{"compound": "InGaAs2", "space_group": "Pmn21, orthorhombic", "system": "(1 0 0) surface, 6.2 Å slab", "method": "PET-OMat-S (machine-learned potential)", "surface energy [J/m²]": 0.5}
{"compound": "molybdenum diphosphide", "space_group": "Cmc21, orthorhombic", "system": "(0 1 0) surface, 11.1 Å slab", "method": "GGA-PBEsol", "surface energy [J/m²]": 1.6}
{"compound": "alpha-cristobalite GeO2", "space_group": "P41212", "system": "(001) surface, 5.5 Å film", "method": "GGA-PBE", "surface energy [J/m²]": 1.4}
{"compound": "Ti2NbCN2", "space_group": "Immm", "system": "(001) surface, 18.3 Å film", "method": "GGA-PBEsol", "surface energy [J/m²]": 2.7}
{"compound": "L12-ordered Fe3Pt", "system": "(1 1 1) surface, 6.5 Å slab", "method": "GGA-PBE", "surface energy [J/m²]": 1.9}
{"compound": "hcp elemental rhodium", "space_group": "P63/mmc, hexagonal", "system": "(0001) surface, 6.5 Å slab", "method": "GGA-PBEsol", "surface energy [J/m²]": 2.4}
{"compound": "Sc2Co", "space_group": "I4/mcm", "system": "(101) surface, 6.3 Å film", "method": "GGA-PBE", "surface energy [J/m²]": 1.3}
{"compound": "YRu2P2", "space_group": "I4/mmm, tetragonal", "system": "(1 0 0) surface, 10.0 Å slab", "method": "GGA-PBE", "remark": "doubtful: it includes the strain energy of another functional's geometry", "surface energy [J/m²]": 1.8}
{"compound": "Sn2SeTe", "space_group": "R-3m, rhombohedral", "system": "(11-20) surface, 4.3 Å slab", "method": "revPBE", "remark": "doubtful: it includes the strain energy of another functional's geometry", "surface energy [J/m²]": 0.1}
{"compound": "TiPtSi", "space_group": "F-43m", "system": "(110) surface, 10.4 Å film", "method": "revTPSS", "remark": "doubtful: it includes the strain energy of another functional's geometry", "surface energy [J/m²]": 2.3}
{"compound": "HfCoNiSi2", "space_group": "I-4m2, tetragonal", "system": "(1 0 0) surface, 5.5 Å slab", "method": "GGA-PBE", "remark": "doubtful: it includes the strain energy of another functional's geometry", "surface energy [J/m²]": 2.5}
{"compound": "GaPb2Sn2", "space_group": "P2/c, monoclinic", "system": "(1 0 0) surface, 6.1 Å slab", "method": "GGA-PBEsol", "surface energy [J/m²]": 0.4}
{"compound": "zinc tungsten oxide", "space_group": "P2/c, monoclinic", "system": "(0 0 1) surface, 9.9 Å slab", "method": "PET-MAD-S 1.6 (machine-learned potential)", "surface energy [J/m²]": 1.0}
{"compound": "Sn4GeSeTe4", "space_group": "R3m, rhombohedral", "system": "(11-20) surface, 4.3 Å slab", "method": "PET-MAD-S 1.6 (machine-learned potential)", "surface energy [J/m²]": 0.2}
{"compound": "FeB-type titanium monoboride", "system": "(0 1 0) surface, 9.1 Å slab", "method": "r²SCAN", "remark": "doubtful: it includes the strain energy of another functional's geometry", "surface energy [J/m²]": 3.3}
{"compound": "CaF2-type nickel disilicide", "system": "(1 1 1) surface, 9.3 Å slab", "method": "LDA", "surface energy [J/m²]": 1.3}
{"compound": "HfO2", "space_group": "Pca21", "system": "(100) surface, 10.5 Å film", "method": "GGA-PBEsol", "remark": "doubtful: it includes the strain energy of another functional's geometry", "surface energy [J/m²]": 1.6}
{"compound": "KNaSe", "space_group": "Pnma", "system": "(001) surface, 8.8 Å film", "method": "MACE-MPA-0 (machine-learned potential)", "surface energy [J/m²]": 0.3}
{"compound": "YScInN3", "space_group": "Imm2", "system": "(010) surface, 7.1 Å film", "method": "GGA-PBEsol", "remark": "doubtful: it includes the strain energy of another functional's geometry", "surface energy [J/m²]": 1.2}
{"compound": "In5P4As", "space_group": "I-4m2, tetragonal", "system": "(1 0 0) surface, 4.2 Å slab", "method": "revPBE+D3(BJ)", "remark": "doubtful: it includes the strain energy of another functional's geometry", "surface energy [J/m²]": 0.7}
{"compound": "Ti2N2O", "space_group": "Cmc21, orthorhombic", "system": "(1 1 0) surface, 15.4 Å slab", "method": "SevenNet-0 (machine-learned potential)", "surface energy [J/m²]": 0.9}
{"compound": "RuGa3", "space_group": "P42/mnm, tetragonal", "system": "(1 0 0) surface, 16.0 Å slab", "method": "LDA", "surface energy [J/m²]": 2.2}
{"compound": "calcium difluoride", "space_group": "Pnma, orthorhombic", "system": "(0 0 1) surface, 13.9 Å slab", "method": "GGA-PBE", "remark": "doubtful: it includes the strain energy of another functional's geometry", "surface energy [J/m²]": 0.5, "measured": "CaF2 (fluorite, Fm-3m): surface energy 0.45 J/m² (controlled cleavage)"}
{"compound": "Ge2Sc2SeTe4", "space_group": "Cm, monoclinic", "system": "(0 1 0) surface, 11.5 Å slab", "method": "GGA-PBEsol", "surface energy [J/m²]": 0.2}
{"compound": "ScInAl2N4", "space_group": "Imma, orthorhombic", "system": "(1 1 0) surface, 8.7 Å slab", "method": "GGA-PBEsol", "surface energy [J/m²]": 1.1}
{"compound": "Co2Ni", "space_group": "P-3m1, trigonal", "system": "(0001) surface, 12.0 Å slab", "method": "GGA-PBEsol", "surface energy [J/m²]": 2.7}
{"compound": "gallium(III) antimonide-I", "system": "(1 1 0) surface, 13.2 Å slab", "method": "PBE+D3", "remark": "doubtful: it includes the strain energy of another functional's geometry", "surface energy [J/m²]": 0.6}
{"compound": "Ge3Si2C", "space_group": "Cm", "system": "(010) surface, 7.2 Å film", "method": "GGA-PBEsol", "surface energy [J/m²]": 1.1}
{"compound": "GeSiO4", "space_group": "P-421m", "system": "(100) surface, 8.7 Å film", "method": "GGA-PBE", "surface energy [J/m²]": 0.8}
{"compound": "TiCoSi", "space_group": "P-62m, hexagonal", "system": "(10-10) surface, 15.5 Å slab", "method": "MACE-MPA-0 (machine-learned potential)", "surface energy [J/m²]": 2.7}
{"compound": "La3Sc", "space_group": "P63/mmc, hexagonal", "system": "(0001) surface, 8.5 Å slab", "method": "GGA-PBE", "remark": "doubtful: it includes the strain energy of another functional's geometry", "surface energy [J/m²]": 0.8}
{"compound": "In2GaSbAs2", "space_group": "P3m1, trigonal", "system": "(11-20) surface, 6.5 Å slab", "method": "PW91", "remark": "doubtful: it includes the strain energy of another functional's geometry", "surface energy [J/m²]": 0.4}